CdMgTeS [Pm] (+1.8% shear strain between [001] and [010]) was studied in GW (G0W0 from r²SCAN), where its computed min. direct gap equals 2.248 eV. Pt$_{2}$CoTi$_{3}$Ge$_{3}$ [R32] was studied in PBEsol+DMFT, where its largest long-lived d-shell local moment in the paramagnetic state equals 0.198 Bohr magnetons, its largest instantaneous d-shell magnetic moment equals 1.632 Bohr magnetons and its quasiparticle mass enhancement equals 1.252. Within HSE06, SiO2 [I-4] is found to have a computed band gap of 7.5 eV. In experiments on SiO2 (amorphous, fused silica), the band gap is 9.0 eV (298 K). Zn$_{3}$MnSe$_{4}$ [P-42m] was studied in HSE06, where its largest atomic spin magnetic moment equals 4.465 Bohr magnetons. AgCuIn2SeSTe2 [P1] was studied in LDA (remark: doubtful: it includes the strain energy of another functional's geometry), where its ΔE$_{mix}$ vs. C2 AgCuIn$_{2}$Se$_{2}$Te$_{2}$ and C2 AgCuIn$_{2}$S$_{2}$Te$_{2}$ equals -1.146 meV/atom. Within SCAN+rVV10, GaInS$_{2}$Te [Cc] is found to have an effective mass of electrons of 0.23 mₑ. Within r²SCAN+rVV10, InS [R-3m] is found to have a theoretical density of 4.613 g/cc, a mean nearest-neighbor separation of 2.524 Å, a unit cell dimension a of 3.874 Å, a lattice constant c of 24.41 Å and a mean bond length between the In site and its 4 nearest neighbours of 2.591 Å. Experiment gives InS (orthorhombic, Pnnm) a density of 5.2 g/cm³ (298 K). BiFe$_{2}$SbO$_{8}$ [Immm] was studied in TASK, where its net spin moment equals 0.0 μ_B/atom. Al$_{6}$Zn$_{2}$Cu [P-62m] was studied in r2SCAN, where its theoretical density equals 4.359 g/cc, its mean nearest-neighbor separation equals 2.587 Å, its unit cell dimension a equals 7.197 Å, its lattice constant c equals 3.025 Å and its mean bond length between the Cu site and its 9 nearest neighbours equals 2.567 Å. Within PBEsol, AgLi [Fd-3m] is found to have a computed band gap of 0.0 eV. PtSeSO$_{8}$ [Cm] was studied in r²SCAN+D3(BJ), where its volume per atom equals 14 A^3/atom. MoSeTe [Pm] was studied in rVV10, where its computed min. direct gap equals 1.077 eV. RaCu2Cl6 [Immm] was studied in r2SCAN (remark: doubtful: it relaxed to a cell whose proportions differ from the given one's by over 8%), where its volume per atom equals 25 A^3/atom. Within MS1, PtCuF$_{6}$ [R-3] (-2% uniaxial strain along [0001]) is found to have a computed band gap of 0.0 eV. Within SCAN+rVV10, CuPdSi$_{2}$ [P4/mmm] (remark: doubtful) is found to have a mean carrier speed at the Fermi energy of 8.074 10⁵ m/s. monoclinic Ti₄MoWAl₆ [No. 12] was studied in optB88-vdW, where its mean density of states in a window of roughly ±0.4 eV centred on E$_{F}$ equals 0.626 states/eV per atom.